Computed values

[HSE06] LiCu3ZnSi2S7 (Cc): average volume per atom = 18.4 Å³ per atom
[r2SCAN] Y-Os-Pt-Al compound Y2OsPtAl2 (No. 26): G = 38 GPa, E = 104 GPa
[r2SCAN] Cu-Au-Al compound CuAu3Al2 (No. 31): compression modulus = 146 GPa
[SCAN] Na8OS3 (I4/mmm): computed smallest valence-to-conduction band separation at the same k-point = 2.81 eV
[r2SCAN] Zn(OH)Cl (Pbca): enthalpy of formation = -1.35 eV/atom
[r²SCAN+U] mercury titanium tantalum oxide Hg4Ti6Ta4O25 (No. 5): enthalpy of formation = -2.73 eV/atom
[r2SCAN] tin niobium oxide Sn2Nb2O7 (No. 15): compression modulus = 37 GPa
[r2SCAN] Hf-Zr compound HfZr2 (No. 63): net magnetic moment μ = 0.00 Bohr magnetons per atom
[HSE06] BeGeN2 (No. 122): smallest vertical energy difference, up to 5 eV, between the electron band and the next band near the conduction band edge in HSE06 = 0.00 eV
[r²SCAN+rVV10] Ra3SiO (No. 62): compression modulus = 38 GPa
[HSEsol] zinc beryllium sulfide Zn3BeS4 (No. 121): net magnetic moment μ = 0.00 Bohr magnetons per atom
[r2SCAN] La8Cr3TiRu4O24 (No. 2): density = 7.14 g/cm³, energy above the convex hull of competing phases = 47 meV/atom, crystal binding energy relative to isolated atoms = 6.34 eV/atom, DOS at E_F = 0.26 per eV per atom
[r²SCAN+rVV10] Ba7OTe6 (No. 148): net magnetic moment μ = 0.00 Bohr magnetons per atom
[r²SCAN+U] lithium iron aluminum oxide Li2FeAlO4 (No. 20), neutral oxygen vacancy: M_tot(with vacancy) − M_tot(pristine) = 2 μB
[r2SCAN] Mg-Cu-In compound MgCu4In (No. 216), (100) surface (remark: on (100), nearest to Cu): r2SCAN activation energy for H2 dissociation from the gas phase = 0.15 eV, energy of the H2 dissociation transition state with the r2SCAN functional = 0.15 eV, H2 dissociated-state energy with the fragments next to each other (r2SCAN meta-GGA) = -0.78 eV
[HSE06] silver zinc indium sulfide AgZn2InS4 (No. 82): computed smallest valence-to-conduction band separation at the same k-point = 2.10 eV, computed band gap including spin-orbit coupling = 2.09 eV, density = 4.51 g/cm³, energy above the convex hull of competing phases = 13 meV/atom; vs measured: Ag0.5In0.5ZnS2 (alloy): optical gap = 1.95 eV (solid solution of ZnS and AgInS2)
[GW (G0W0 from r²SCAN)] Sm2OS2 (No. 14) (remark: 4f levels left out): computed E_gap = 3.95 eV
[r²SCAN+rVV10] cesium hafnium telluride CsHf2Te4 (No. 10): compression modulus = 27 GPa
[r2SCAN] SrCa2SnTe4 (I4/mmm): average volume per atom = 34.0 Å³ per atom
[r2SCAN] Ti7Pt6Cu3N3 (Pm-3m): G = 87 GPa, E = 232 GPa
[r²SCAN+rVV10] lead platinum tin oxide Pb2PtSn3O12 (No. 65), (010) surface: surface energy per unit area = 1.36 J m-2
[r²SCANh] Bi5Ti2Ta15Nb2O54 (P1): average volume per atom = 12.5 Å³ per atom
[r2SCAN] Pb12Ti11TcO35F (No. 1) (remark: the magnetic order is undecided): largest site-resolved magnetic moment = 2.19 μB, spontaneous magnetization = 0.06 T, E(lowest non-FM order) − E(FM) = 0.0 meV per magnetic atom
[r2SCAN] Sc-Zr-Ga compound ScZr2Ga (No. 123) (remark: the magnetic order is undecided): net magnetic moment μ = 0.00 Bohr magnetons per atom
[r2SCAN] potassium scandium sulfide K2Sc6S9 (No. 162), (2-1-12) surface: surface energy per unit area = 0.48 J m-2
[r2SCAN] nickel palladium silicide Ni3PdSi4 (No. 11), (016) surface, ISPIN = 1: work function φ = 4.69 eV
[r2SCAN] niobium phosphide (No. 194): density = 6.44 g/cm³, energy above the convex hull of competing phases = 73 meV/atom, crystal binding energy relative to isolated atoms = 5.94 eV/atom, DOS at E_F = 0.48 per eV per atom; vs measured: NbP (tetragonal, I41md): density = 6.5 g/cm³ (298 K)
[BEEF-vdW] barium tin oxide Ba3SnO5 (No. 123): enthalpy of formation = -2.45 eV/atom
[r²SCAN+rVV10] thallium calcium cadmium fluoride Tl2CaCdF6 (No. 123): average volume per atom = 16.5 Å³ per atom
[band alignment in G0W0 (on r²SCAN's bands)] Hg3CdSn4(BO3)8 (No. 148), (10-11) surface (remark: about 1.4 eV less on a face of like energy): G0W0 ionization potential = 9.10 eV, EA (G0W0, most stable surface) = 4.63 eV
[r2SCAN] SrCa(CO3)2 (No. 26): density = 3.34 g/cm³, energy above the convex hull of competing phases = 3 meV/atom, crystal binding energy relative to isolated atoms = 6.06 eV/atom
[r2SCAN] Zr2Nb3AlGeSi2 (Pnma), species: O2: exothermicity of the O2 uptake reaction = 10.38 eV per molecule, O2 uptake by weight in the first reaction step = 1.2 %